{"formula": "SnPbGe2Si16", "sg": "Pm", "xc": "HSEsol", "remark": "doubtful: the step to a band edge, which was taken from another method's bands, may not hold here", "calculated band gap [eV]": 0.00}
{"formula": "In2PI", "sg": "P3m1", "case": "at 1.5 GPa", "xc": "r2SCAN+D3(BJ)", "calculated band gap [eV]": 0.00}
{"formula": "Cd2SeTe", "sg": "P4/mmm", "xc": "HSEsol", "calculated band gap [eV]": 0.00}
{"formula": "Cs2FCl", "sg": "P4/mbm", "case": "at the lattice parameters of Cs2FBr", "xc": "vdW-DF-C09", "calculated band gap [eV]": 4.74}